## magnesium hafnium arsenide MgHfAs₂ [R3m], (11-20) surface, 3.8 Å slab
HSE06 hybrid DFT results
calculated minimum direct band gap: 1.147 eV